Computed values

When CoCuAl (space group I4mm) (-2.4% strain applied along the [110] axis) is calculated with HISS, the density of states within about 0.2 eV of the Fermi level is 0.266 states/eV per atom and the mean Fermi velocity is 7.799 10⁵ m/s.
When TiNi5Sb (space group P4/mmm) (same cell size and shape as TiPd5Sb) is calculated with DFT-LDA, the density of states within about 0.2 eV of the Fermi level is 0.604 states/eV per atom.
When ScHfN2 (space group R-3m) is calculated with SG4, the density of states within about 0.2 eV of the Fermi level is 0.220 states/eV per atom, the mean Fermi velocity is 8.822 10⁵ m/s, the Drude plasma energy (mean over directions) is 6.814 eV, the Drude plasma energy (in the basal plane) is 6.764 eV, the Drude plasma energy (along c) is 6.911 eV and the resistivity times mean free path, ρλ (mean over directions) is 10.25 10⁻¹⁶ Ω m².
When WAu4 (space group R-3m) is calculated with AM05, the density of states within about 0.2 eV of the Fermi level is 0.507 states/eV per atom.
We ran GGA-PBEsol on Os6AlSi (space group P4/mmm) (same cell size and shape as Ni6AlSi) and found that its density of states within about 0.2 eV of the Fermi level is 1.050 states/eV per atom.
We ran r²SCAN on PbSiCSn (space group P3m1) and found that its density of states within about 0.2 eV of the Fermi level is 0.307 states/eV per atom and its mean Fermi velocity is 7.948 10⁵ m/s.
When Zr2Ir3Al2 (space group R-3m) is calculated with r²SCAN, the density of states within about 0.2 eV of the Fermi level is 0.239 states/eV per atom.
We ran AM05 on BaMgAl (space group I4/mmm) (+2% strain applied along the [110] axis) and found that its density of states within about 0.2 eV of the Fermi level is 0.699 states/eV per atom, its energy relative to the unstrained cell is 1.727 meV/atom and its uniaxial stress, positive in tension is 0.877 GPa.
When HfMnAu4 (space group C2/m) (shear strain of +3% between the [010] and [100] directions) is calculated with r2SCAN+rVV10, the density of states within about 0.2 eV of the Fermi level is 0.314 states/eV per atom, the spin polarisation near the Fermi level is 22.50 %, the largest spin moment on one atom is 4.327 μB, the energy relative to the unstrained cell is 3.765 meV/atom and the shear stress is 2.285 GPa.
We ran vdW-DF-cx on V2In (space group I4/mmm) and found that its density of states within about 0.2 eV of the Fermi level is 0.711 states/eV per atom and its mean Fermi velocity is 3.456 10⁵ m/s.
When Sn5Ge3 (space group P1) is calculated with r²SCAN, the density of states within about 0.2 eV of the Fermi level is 0.246 states/eV per atom.
When VCr2 (space group I4/mmm) is calculated with BLYP, the density of states within about 0.2 eV of the Fermi level is 0.565 states/eV per atom and the mean Fermi velocity is 5.209 10⁵ m/s.